Computed values

- O vacancy with 2 neighboring O replaced by 2 N, near the a-HfO2/a-In2O3 interface, depth in a-HfO2 = 0.0 Å, relative to interface 1: HISS (remark: one site in one model; a lower structure may be missing; includes a wider rearrangement of the stack; an unsure charge correction; not checked against measurements) energy of the passivating reaction with atom exchange against N2 and O2 molecules (negative when exothermic), Fermi level mid-gap in amorphous In2O3 5.80 eV
- an O vacancy with 2 N in place of 2 O beside it near the interface of amorphous Al2O3 on amorphous InGaZnO4, 1.2 Å into the amorphous Al2O3 from interface 1: HISS (remark: one site in one model; includes a wider rearrangement of the stack; a lower structure may be missing; the defect moves or rebonds away from this site; not checked against measurements) energy of the passivating reaction with atom exchange against N2 and O2 molecules (negative when exothermic), Fermi level mid-gap in amorphous InGaZnO4 9.57 eV